Cr$_{2}$AlC MAX phase was studied in DFT-PBEsol, where its total magnetic moment per atom equals 0.00 μ_B/atom.
Experiment gives NiAl3 (Pnma) a Young's modulus of 143 GPa. D011 NiAl$_{3}$ was studied in DFT-r2SCAN, where its G equals 74 GPa and its Young's modulus equals 186 GPa.
cubic HfAuAl (F-43m, no. 216) was studied in DFT-r2SCAN, where its enthalpy of formation equals -0.60 eV/atom.
Within DFT-r2SCAN, hexagonal CaGeSi (P6$_{3}$mc, no. 186) (non-spin-polarized) is found to have an enthalpy of formation of -0.48 eV/atom.
orthorhombic FeTi$_{2}$O$_{6}$ (Fddd, no. 70) was studied in r²SCAN+U, where its volumetric mass density equals 4.03 g/cm^3.
Within DFT-r2SCAN, tetragonal CuPdO$_{2}$ (I4$_{1}$/amd, no. 141) is found to have a largest atom-resolved magnetic moment of 0.53 Bohr magnetons, a magnetization of 0.00 T, a magnitude of the spin polarization at the Fermi level of 0.0 % and an energy gain of the FM state over the most stable alternative spin configuration of -21 meV per magnetic atom.
Within r²SCAN+rVV10, tetragonal CoMn$_{2}$S$_{2}$Br$_{2}$ (P-4m2, no. 115) is found to have a volume per atom of 23.7 Å³/atom.
Experiment gives ZnTe (F-43m) a formation enthalpy of -117.6 kJ/mol. ZnTe (Pa-3) was studied in DFT-PBE, where its enthalpy of formation equals -0.35 eV/atom.
Within DFT-PBE, tetragonal Y$_{3}$Pt$_{3}$BiSb$_{2}$ (I-4m2, no. 119) is found to have a volume per atom of 24.6 Å³/atom.
Within DFT-r2SCAN, tetragonal CoNi$_{7}$ (P4/mmm, no. 123) is found to have a volumetric mass density of 9.26 g/cm^3, a formation energy with respect to competing phases of 11 meV/atom, a cohesive energy (E$_{coh}$) of 4.66 eV/atom and an electronic DOS g(E$_{F}$) of 1.14 per eV per atom.
Li2Mn(OH)6 (P31c) was studied in r²SCAN+rVV10, where its volume per atom equals 7.0 Å³/atom.
triclinic Na$_{2}$Mn(SO$_{4}$)F$_{2}$ (P-1, no. 2) was studied in DFT-r2SCAN, where its total magnetic moment per atom equals 0.00 μ_B/atom.
triclinic Re$_{3}$S$_{3}$I$_{2}$Cl (P-1, no. 2) was studied in DFT-PBE, where its calculated direct band gap equals 1.44 eV.
rhombohedral Cd$_{2}$Mn$_{3}$O$_{8}$ (R-3m, no. 166) was studied in DFT-r2SCAN, where its volumetric mass density equals 5.83 g/cm^3, its formation energy with respect to competing phases equals 22 meV/atom and its cohesive energy (E$_{coh}$) equals 4.49 eV/atom.
Within r²SCAN+U, monoclinic Pr$_{2}$CoPtO$_{6}$ (P2$_{1}$/c, no. 14) (remark: 4f moments left out) is found to have a largest atom-resolved magnetic moment of 2.55 Bohr magnetons, a magnetization of 0.00 T and an energy gain of the FM state over the most stable alternative spin configuration of -2 meV per magnetic atom.
Within r²SCAN+rVV10, Ti3S2Br6 (P-3m1) is found to have a lowest zone-centre optical mode frequency of 59 cm-1 and a maximum zone-center phonon frequency without the nonanalytic correction of 370 cm-1.
Within r²SCAN+rVV10, orthorhombic TlWSe$_{2}$Br (Pca2$_{1}$, no. 29) is found to have a total magnetic moment per atom of 0.00 μ_B/atom.
Within DFT-r2SCAN, tetragonal Sc$_{2}$Ta$_{2}$Os$_{2}$Pt (I4/mmm, no. 139) is found to have a total magnetic moment per atom of 0.00 μ_B/atom.
Y4As2Te3 (R-3m) was studied in r²SCAN+rVV10, where its volume per atom equals 30.1 Å³/atom.
Within DFT-r2SCAN, orthorhombic Sr$_{2}$CoO$_{2}$(CO$_{3}$) (Ima2, no. 46) is found to have a total magnetic moment per atom of 0.00 μ_B/atom.
triclinic Ca$_{2}$CrN$_{3}$ (P-1, no. 2) was studied in DFT-r2SCAN, where its total magnetic moment per atom equals 0.00 μ_B/atom.
Within DFT-r2SCAN, cubic Cs$_{2}$Pb$_{2}$O$_{3}$ (I2$_{1}$3, no. 199) is found to have a volume per atom of 27.1 Å³/atom.
monoclinic Cr$_{2}$OF$_{5}$ (C2, no. 5) was studied in r²SCAN+U, where its volume per atom equals 11.3 Å³/atom.
Within DFT-r2SCAN, Hf2ZnC (Cmcm) is found to have a B$_{0}$ of 146 GPa.